Relaxed structures from a DFT study of the gas-phase ligand exchange ZrHCl3 + BH3 → ZrH2Cl2 + BH2Cl

They can include metastable forms and fragments. Learned potentials proposed many of the starting structures.

The reactants' complex (1 B, 3 Cl, 4 H and 1 Zr atoms, singlet), relaxed in ωB97X-D3(BJ):
9
pbc="F F F"
Zr 0.034 0.945 -0.236
Cl 0.33 2.208 1.688
Cl 1.805 1.31 -1.69
Cl -1.956 1.55 -1.266
H -0.168 -1.045 -0.91
B -0.045 -1.269 0.317
H -0.941 -0.576 0.855
H 1.026 -0.701 0.636
H -0.086 -2.421 0.606

An intermediate (1 B, 3 Cl, 4 H and 1 Zr atoms, singlet), relaxed in ωB97X-D3(BJ):
9
pbc="F F F"
Zr -0.069 0.977 0.305
Cl 1.448 2.588 -0.393
Cl -1.383 1.604 2.112
Cl 1.347 -0.934 1.159
H -1.282 1.044 -1.041
B 0.162 -1.33 -0.338
H -0.953 -0.999 0.094
H 0.227 -2.456 -0.707
H 0.503 -0.494 -1.191
